crystal  space group  system  theory  remark  result
MnC18N5H16O4  P-1, #2  ε_[001] = +4.5%, uniaxial  r2SCAN+rVV10  doubtful  directionally averaged hole effective mass (harmonic mean) 1.434 m0
wolframite-type indium vanadate  P2/c, #13  (001) plane strained biaxially by +2.4%, remaining dimensions unchanged  PBEsol  -  directionally averaged hole effective mass (harmonic mean) 1.268 m0; E(ε) − E(0) 13.33 meV/atom; mean in-plane stress σ_∥ (positive = tensile) 8.049 GPa